formula  space group  system  functional  band gap of the bands used, in HSE06 with spin-orbit coupling, negative for an overlap [eV]
RuS2  #58  temperature: 600, bands: hse06, doping: 21  r²SCAN's bands fitted to HSE06's (with spin-orbit coupling)  1.67
HfTeSe  P2/m  temperature: 300, bands: hse06, doping: 20  r²SCAN's bands fitted to HSE06's (with spin-orbit coupling)  -0.03
2H-WTe2  -  temperature: 600, bands: hse06, doping: 19  r²SCAN's bands fitted to HSE06's (with spin-orbit coupling)  0.99
Sb4Te3Se3  #160  temperature: 600, bands: hse06, doping: 20  r²SCAN's bands fitted to HSE06's (with spin-orbit coupling)  0.13
tetragonal InTe  I4/mcm  -  r²SCAN's bands fitted to HSE06's (with spin-orbit coupling)  0.15
SrSnSb2  I-42d  temperature: 300, bands: hse06, doping: 20  r²SCAN's bands fitted to HSE06's (with spin-orbit coupling)  0.20
Cu16O7  #217  temperature: 600, bands: hse06, doping: 21  r²SCAN's bands fitted to HSE06's (with spin-orbit coupling)  2.14
TiNbMoSb2Te5  Cm  temperature: 600, bands: hse06, doping: 21  r²SCAN's bands fitted to HSE06's (with spin-orbit coupling)  0.92